DFT results

## LuVO3 (Pnma), (100) surface, 8.3 Å film
HSEsol results
remark: doubtful: this k-mesh is coarse for a metal
electron affinity: 2.4 eV

## KNaZnO$_2$(001) (#15), 4.4 Å film
r²SCAN+rVV10 results
electron affinity: 1.6 eV

## Te(010) (#19), 8.5 Å film
hybrid DFT (HSE06) results
electron affinity: 4.1 eV
experiment: Te (P3121): electron affinity = 4.6 eV

## TlHCl$_2$ (#11), 2D slab, 1 layer
rVV10 results
electron affinity: 3.6 eV

## ordered In$_{0.4}$Al$_{0.6}$P(11$\bar{2}$0) (#160), 6.0 Å film
DFT (r2SCAN) results
electron affinity: 4.9 eV

## MgAgCl$_3$(11$\bar{2}$0) (#148), 13.0 Å film
r²SCAN+D4 results
electron affinity: 3.8 eV

## Rb$_2$TeBr$_6$(101) (#87), 18.6 Å film
hybrid DFT (HSE06) results
electron affinity: 3.6 eV

## Tl$_2$HfSe$_3$ (#11), 2D slab, 2 layers
hybrid DFT (HSE06) results
electron affinity: 2.9 eV